Computed values

SO2 on the bare copper (111) surface, adsorbed as the whole molecule, 1.14 per square nanometre
functional: r2SCAN+rVV10
shortest bond from adsorbate O to surface Cu: 2.02 angstrom
shortest bond from adsorbate S to surface Cu: 2.25 angstrom
largest-magnitude change in S-O bond length on adsorption (signed): 0.128 angstrom